First-principles data

Ag2NaRbSe2 [#164]
functional: HSE06
enthalpy of formation: -0.76 eV/atom

Se5S3 [P1]
functional: r2SCAN+D3(BJ)
enthalpy of formation: 0.01 eV/atom

ordered Cd0.75Zn0.25S [#215]
functional: r²SCAN
volume per atom: 23.8 Å³/atom

LiBC4As4 [P-43m]
functional: r²SCAN
crystal density: 1.987 g/cm3
mean NN distance: 1.711 Å
unit cell dimension a: 6.734 Å
average As-site bond length (first coordination sphere): 1.650 Å

Ti2NbTa3C6 [#156]
functional: GGA-PBEsol
enthalpy of formation: -0.79 eV/atom

In3P2As [#156]
functional: PBEsol+SOC
remark: doubtful: it includes the strain energy of another functional's geometry
enthalpy of formation: -0.19 eV/atom

MoAl2Ba3O9 [#164], pressure: 4 GPa
functional: B3LYP+SOC
lowest optical-branch frequency at the BZ center (negative for an imaginary mode): 33.32 cm^-1

Sr4MgCdP2As2 [Pm]
functional: SevenNet-l3i5 (machine-learned potential)
enthalpy of formation: -0.94 eV/atom